compound  symmetry  theory  remark  magnetic moment [Bohr magnetons per atom]
AlMoS$_{3}$  R-3  r2SCAN meta-GGA  -  0.0
Lu$_{3}$Ni$_{25}$  P3m1  r2SCAN meta-GGA  -  0.5
Cl$_{6}$LuSc  R-3  r2SCAN meta-GGA  -  0.0
ScZr3N3  Pm-3m  r2SCAN meta-GGA  the magnetic order is undecided  0.1
AgO$_{8}$P$_{3}$  P-1  r2SCAN+rVV10  -  0.0
Hf$_{2}$Ti  P-6m2  r2SCAN meta-GGA  the magnetic order is undecided  0.1
BNaP$_{4}$SiW  R3m  r2SCAN meta-GGA  -  0.0
Si$_{16}$Ta$_{7}$W  F222  r2SCAN meta-GGA  -  0.0
B$_{2}$Cd$_{2}$Rh$_{5}$Si  P4/mbm  DFT-LDA  -  0.0
Bi$_{2}$Hf$_{4}$Zn  I4/mmm  r2SCAN+rVV10  -  0.0
Ag$_{24}$BeCa$_{7}$F$_{48}$  Cm  r2SCAN meta-GGA  the magnetic order is undecided  0.1
TaWB2  Amm2  r2SCAN meta-GGA  -  0.0
Ga$_{16}$SbY$_{7}$  Amm2  r2SCAN meta-GGA  -  0.0
Al$_{35}$MnN$_{35}$O  P3m1  r2SCAN meta-GGA  the magnetic order is undecided  0.1
Pt4CuAg3  P2/m  r2SCAN+rVV10  -  0.0
BIr$_{3}$Y  Cm  DFT (PBEsol)  -  0.0